DFT results

Within r2SCAN, ErRhSn intermetallic (space group #189) (remark: without LO-TO splitting) is found to have a highest zone-center phonon frequency of 186 cm-1.